crystal & case & functional & remark & IR band intensity per simulation cell (electric field along the surface normal) [km/mol] \\
\hline
otherwise H-passivated (110) surface of Si & band of the Si-Cl stretch of Cl bonded to Si (mixed with the motion of the slab's own bonds; 2 modes per cell) at the reacting site after the step SiH2Cl2(g) → SiH2Cl* + Cl* (at two bonded surface atoms (bare Si and bare Si)), computational cell 1.3 nm² in area & r2SCAN+rVV10 & not checked against measurements; this method's intensities are noisy on Si and Ge, and weak ones by twofold or more; the product may have lower forms & 39 \\